Calculations on ordered Hg₀.₅Mg₀.₅S in P3m1 (+1% uniaxial strain along [0001]) with DFT-PBE yield an average transverse strain of -0.293 %.
With DFT-PBEsol, we obtain for YGaAl2N4 in P-42m (+1% uniaxial strain along [001]) an average transverse strain of -0.392 %.
Calculations on ordered AlP₀.₅As₀.₅ in P3m1 (+3% uniaxial strain along [0001]) with DFT (LDA) yield an average transverse strain of -0.602 %.
With DFT (LDA), we obtain for ordered Hf₀.₅Zr₀.₅NiSn in R3m (-1% uniaxial strain along [0001]) an average transverse strain of 0.276 %.
Calculations on LaCrGe3 in P63/mmc (+1.5% uniaxial strain along [11-20]) with DFT-PBE yield an average transverse strain of -0.320 %.
Calculations on TiCr₃Al₂C₂ in P3m1 (+2% uniaxial strain along [11-20]) with DFT-PBEsol yield an average transverse strain of -0.423 %.
With DFT-PBEsol, we obtain for ordered Ba₀.₅Sr₀.₅Hf₀.₅Zr₀.₅O₃ in R3̄m (+2% uniaxial strain along [1-100]) an average transverse strain of -0.516 %.
With rVV10, we obtain for ordered W₀.₂₅Mo₀.₇₅Te₂ in P6̄m2 (+3% uniaxial strain along [1-100]) an average transverse strain of -0.664 %.